Computed values

TiAl$_{2}$SrO$_{6}$ in R32, No. 155, at 7.5 GPa / rSCAN (remark: doubtful) / conduction-band effective mass 3.05 m0
InScYN$_{3}$ in Imm2, No. 44, +5.4% shear strain between [001] and [100] / r²SCAN+rVV10 / conduction-band effective mass 0.42 m0
ordered SrTi$_{0.5}$Hf$_{0.5}$O$_{3}$ in I4/m, No. 87 / LAK (remark: doubtful) / conduction-band effective mass 0.88 m0
ordered Cd$_{0.5}$Zn$_{0.5}$SnO$_{2}$ in Imm2, No. 44, at 3 GPa / rev-vdW-DF2 / conduction-band effective mass 0.70 m0
HfGeSiO$_{6}$ in P2, No. 3 / SCAN / conduction-band effective mass 0.61 m0
Mn2HfTiO6 in R3 / DFT (PBE) / conduction-band effective mass 2.20 m0
ordered Mg$_{0.2}$Cd$_{0.6}$Zn$_{0.2}$Te in Cm, No. 8 / DFT-LDA / conduction-band effective mass 0.07 m0
Ti$_{2}$PbSrO$_{6}$ in Fm$\bar{3}$m, No. 225 / PW91 / conduction-band effective mass 0.62 m0
ZrGeO$_{4}$ in P$\bar{4}$m2, No. 115 / DFT (PBEsol) / conduction-band effective mass 0.26 m0
InP, -1.2% biaxial strain in the (001) plane / DFT (PBEsol) / conduction-band effective mass 0.05 m0; vs expt.: unstrained InP (zincblende, F-43m): electron mass 0.078 m_e
half-Heusler NiHfSi, +3% biaxial strain in the (001) plane / DFT (r2SCAN) / conduction-band effective mass 0.83 m0
ordered Sr$_{0.5}$Ca$_{0.5}$CO$_{3}$ in Pmc2$_{1}$, No. 26 / r²SCAN+D4 / conduction-band effective mass 1.02 m0
ordered Ge$_{0.25}$Si$_{0.75}$ in P3m1, No. 156, +2.4% biaxial strain in the (0001) plane / AM05 (remark: doubtful: the gap is so narrow that the bands may be inverted) / conduction-band effective mass 0.12 m0
PbAl2ZrO6 in I-42m / DFT (PBEsol) / conduction-band effective mass 0.93 m0
2H-WSe$_{2}$, +1% uniaxial strain along [1-100] / GFN1-xTB (tight binding) (remark: doubtful) / conduction-band effective mass 0.60 m0
Ge4ScBi3Te10 in Pm / DFT (PBEsol) (remark: doubtful) / conduction-band effective mass 0.15 m0
GaAlO3 in Cm, +1.5% uniaxial strain along [001] / DFT (PBEsol) / conduction-band effective mass 0.31 m0
LiNbO3-type ZnGeO$_{3}$ in R3c, No. 161, -1% biaxial strain in the (10-10) plane / DFT-LDA / conduction-band effective mass 0.24 m0
Ba3ZrTi2O9 in Pmm2, -1% uniaxial strain along [001] / DFT (PBEsol) / conduction-band effective mass 0.71 m0
ZnBeS$_{2}$ in R$\bar{3}$m, No. 166 / DFT (PBE) (remark: doubtful: the gap is so narrow that the bands may be inverted) / conduction-band effective mass 0.34 m0
ordered W$_{0.25}$Mo$_{0.75}$SSe in Pm, No. 6 / GFN1-xTB (tight binding) (remark: doubtful: it relaxed to a cell whose proportions differ from the given one's by over 8%) / conduction-band effective mass 1.03 m0
WSSe in P$\bar{6}$m2, No. 187, +2% biaxial strain in the (0001) plane / DFT (r2SCAN) / conduction-band effective mass 0.42 m0
51R-SiC in R3m, No. 160 / DFT (PBE) / conduction-band effective mass 0.49 m0; vs expt.: SiC (phase not stated): electron mass 0.6 m_e (mean value)
NaLiAsPN4 in I-4 / DFT-LDA / conduction-band effective mass 0.54 m0